{"formula": "AgCo2CuSn4", "sg": "P2/m", "xc": "r2SCAN+rVV10", "remark": "doubtful: it includes the strain energy of another functional's geometry", "energy of formation [eV/atom]": 0.08}
{"formula": "As2CoCuP2", "sg": "P1", "case": "4 + 4 superlattice", "xc": "DFT-LDA", "volume [Å³/atom]": 15.2}
{"formula": "cubic Br3CsSn", "xc": "GGA-PBEsol", "volume [Å³/atom]": 38.1}
{"formula": "AlGaIn2P4", "sg": "Pmm2", "xc": "GGA-PBEsol", "theoretical band gap [eV]": 1.40, "observed": "Al0.25Ga0.25In0.5P (alloy, F-43m): band gap 2.25 eV (disordered alloy, at direct-indirect crossover composition)"}